First-principles data

r²SCAN+rVV10 predicts that rhombohedral RbLaS₂(101̄1) with a tetragonal CuAlSe₂(110) overlayer has a work of separation of 0.373 J/m², a shortest distance across of 2.24 Å and an interface dipole of 1.52 eV.
r²SCAN+rVV10 predicts that tetragonal InGaAs₂(100) [zincblende (110)] with a hexagonal Ti(0001) overlayer (remark: this method failed a lab check: work of separation) has a work of separation of 2.70 J/m².
r²SCAN+rVV10 gives cubic Laves phase YRh₂(111) with an orthorhombic Zr₃AlN(010) overlayer a work of separation of 4.10 J/m², a shortest distance across of 2.33 Å and a contact potential of 0.647 eV.
r²SCAN+rVV10 predicts that cubic PbS(100) with an orthorhombic BiInO₃(110) overlayer has a work of separation of 0.587 J/m², a shortest distance across of 2.38 Å and an interface dipole of -0.318 eV.
r²SCAN+rVV10 gives a Cd(0001)/Y₂SiO₅(001) stack (remark: this method failed a lab check: a work of adhesion's change between two substrates) a work of separation of 0.690 J/m², a work of adhesion (at most twice the metal's surface energy) of 0.687 J/m² and a contact angle of 60.3 degrees.
r²SCAN+rVV10 predicts that monoclinic In₆S₇(101) with a tetragonal SrHCl(001) overlayer has a work of separation of 0.283 J/m², a shortest distance across of 2.78 Å and an interface dipole of -0.185 eV.
r²SCAN+rVV10 gives orthorhombic LaRh(010) with a tetragonal Pt₂Si(100) overlayer a work of separation of 2.70 J/m², a shortest distance across of 2.61 Å and a contact potential of 2.44 eV.
r²SCAN+rVV10 predicts that monoclinic InTaO₄(110) with a B2 NdCd(110) overlayer (remark: this method failed a lab check: work of separation) has a work of separation of 2.80 J/m².
r²SCAN+rVV10 gives cubic Na₂S(110) with a hexagonal Zr(0001) overlayer, lattice match 4 (remark: this method failed a lab check: work of separation) a work of separation of 1.14 J/m².
r²SCAN+rVV10 gives tetragonal Nb₅Ge₃(110) with a face-centered cubic Al(100) overlayer, lattice match 4 a work of separation of 3.37 J/m², a shortest distance across of 2.52 Å and a contact potential of 0.396 eV.
r²SCAN+rVV10 gives hexagonal BeO(101̄0) with a tetragonal CdGeAs₂(110) overlayer a work of separation of 0.641 J/m², a shortest distance across of 2.15 Å and an interface dipole of 0.492 eV.
r²SCAN+rVV10 gives tetragonal Ba₂Nb₅O₉(001) with a cubic HfRu(110) overlayer a work of separation of 1.92 J/m², a shortest distance across of 2.23 Å and a contact potential of 1.41 eV.
r²SCAN+rVV10 predicts that P-3m1 Sc2C(0001) on P63/mmc Ru(0001) has a work of separation of 4.26 J/m², a shortest distance across of 2.60 Å and a contact potential of -0.761 eV.
r²SCAN+rVV10 gives tetragonal Ta₂Si(101) with a body-centered cubic Li(100) overlayer, lattice match 4 a work of separation of 2.15 J/m², a shortest distance across of 2.43 Å and a contact potential of -1.06 eV.
r²SCAN+rVV10 predicts that rutile-type IrO₂(110) with a 3C-Ag(100) overlayer has a work of separation of 1.77 J/m², a shortest distance across of 2.30 Å and a contact potential of -1.72 eV.
r²SCAN+rVV10 gives cubic TiW(111) [bcc (111)] with a bct In(101) overlayer a work of separation of 3.07 J/m², a shortest distance across of 2.82 Å and a contact potential of 0.593 eV.